Calculated properties

DFT-HSE06 predicts that a defect pair of Sn incorporated on the Hf sublattice and a missing O atom in m-HfO2 (O sublattice position coordinated by 3 Hf atoms, mean separation 2.08 Å, total spin magnetization 1 μB (charge state +1), 0 μB (charge state 0)) (remark: one charge is never the lowest (negative U); the host also self-traps holes; such barriers missed their lab check, and real ones can be far lower) has a classical capture barrier from the configuration-coordinate curves (hole capture at charge 0) of 0.47 eV and a Marcus capture barrier (hole capture at charge 0) of 0.35 eV.
HISS predicts that Ca incorporated on the Zr sublattice in m-ZrO2 (net spin moment: 0 μB for charge 0, 1 μB for charge -1) (remark: one charge is never the lowest (negative U); the carrier changes its orbital on the way; one vibration describes it poorly; from an extrapolated curve; such barriers missed their lab check, and real ones can be far lower) has a classical capture barrier from the configuration-coordinate curves (electron capture at charge 0) of 0.05 eV and a Marcus capture barrier (electron capture at charge 0) of 0.00 eV.
HISS gives a defect pair of Al incorporated on the Ga sublattice and a missing O atom in ZnGaInO4 (P2/m) (cation-ordered model, O sublattice site surrounded by 2 Ga + 2 Zn at 1.99 Å on average, spin moment 1 μB at charge +1 and 0 μB at charge 0, higher-energy local minimum at charge +1) (remark: one charge is never the lowest (negative U); the pair isn't bound at some charges; such barriers missed their lab check, and real ones can be far lower) a classical capture barrier from the configuration-coordinate curves (electron capture at charge +1) of 0.00 eV, a Marcus capture barrier (electron capture at charge +1) of 0.01 eV, a classical capture barrier from the configuration-coordinate curves (hole capture at charge 0) of 0.40 eV and a Marcus capture barrier (hole capture at charge 0) of 0.42 eV.
HISS gives Pd incorporated on the Al sublattice in α-Al2O3 (net spin moment: 0 μB for charge +1, 1 μB for charge 0) (remark: the carrier changes its orbital on the way; such barriers missed their lab check, and real ones can be far lower) a classical capture barrier from the configuration-coordinate curves (hole capture at charge 0) of 0.75 eV and a Marcus capture barrier (hole capture at charge 0) of 0.56 eV.